DFT results

Crystal, System, Theory, Interatomic distance from zinc to the nitrogen atom of the leaving ligand in the reactant [Å], Total WMBO to the leaving ligand, Relaxed bond force constant k_relaxed for the bond that dissociates [N/m], q_Bader(leaving ligand) in the reactant [e], De to unrelaxed fragments [kJ mol⁻¹]
the gas-phase reaction ZnEt2(py) → ZnEt2 + pyridine, py: pyridine, PBE0-D3(BJ), 2.331, 0.09, 22, 0.06, 57
gas-phase reaction Zn(NCO)2 → Zn(NCO) + NCO, -, PBE0-D3(BJ), 1.768, 0.43, 339, -0.63, 436
the gas-phase reaction ZnMe2(NHMe2) → ZnMe2 + HNMe2, -, PBE0-D3(BJ), 2.342, 0.09, 29, 0.07, 54
the gas-phase reaction ZnH(NiPr2) → ZnH + NiPr2, -, PBE0-D3(BJ), 1.816, 0.45, 330, -0.53, 310